DFT results

At the r²SCAN level, V6O13 in Fmmm shows an avg. imaginary dielectric constant from band-to-band transitions (800–2500 nm) of 7.0, a spectrally averaged (700–1350 nm) volume-normalised absorption of a small nanosphere in water of 6.1 μm² per μm³ and a spectrally averaged (400–700 nm) volume-normalised absorption of a small nanosphere in water of 10.5 μm² per μm³.
At the r²SCAN level, tetragonal Sr<sub>3</sub>YIr<sub>8</sub> in P-4m2, No. 115 shows an avg. imaginary dielectric constant from band-to-band transitions (800–2500 nm) of 58.1, a spectrally averaged (700–1350 nm) volume-normalised absorption of a small nanosphere in water of 2.7 μm² per μm³ and a spectrally averaged (400–700 nm) volume-normalised absorption of a small nanosphere in water of 13.9 μm² per μm³.